First-principles data

AsCaNaO<sub>4</sub> [Pnma, #62], +1.5% biaxial strain parallel to (001) by DFT (PBE) => lowest optical-branch frequency at the BZ center (negative for an imaginary mode) 74.08 1/cm
beta-O<sub>7</sub>Si<sub>2</sub>Y<sub>2</sub> by r2SCAN+D3(BJ) => lowest optical-branch frequency at the BZ center (negative for an imaginary mode) 110.3 1/cm
Si<sub>2</sub>Ti [Fm-3m, #225] by DFT (PBEsol) => lowest optical-branch frequency at the BZ center (negative for an imaginary mode) 188.8 1/cm
HfZr3S8 [P-43m] by DFT (PBEsol) => lowest optical-branch frequency at the BZ center (negative for an imaginary mode) 23.44 1/cm
CHfN<sub>2</sub>Nb<sub>2</sub> [I4mm, #107] by MACE-MPA-0 (machine-learned potential) => lowest optical-branch frequency at the BZ center (negative for an imaginary mode) 89.43 1/cm
InAlNSb [P3m1], +2% uniaxial strain along [0001] by DFT (LDA) => lowest optical-branch frequency at the BZ center (negative for an imaginary mode) 64.90 1/cm
BrCo<sub>2</sub>N [P3m1, #156] by MACE-MPA-0 (machine-learned potential) => lowest optical-branch frequency at the BZ center (negative for an imaginary mode) 84.57 1/cm
AgAlLi<sub>2</sub> [Fm-3m, #225] by DFT (PBE) => lowest optical-branch frequency at the BZ center (negative for an imaginary mode) 128.9 1/cm